| Crystal | Symmetry | System | Theory | net spin moment [Bohr magnetons per atom] |
|---|---|---|---|---|
| VIrO₄ | No. 65 | constrained to the RuIrO₄ lattice | r2SCAN meta-GGA | 0.11 |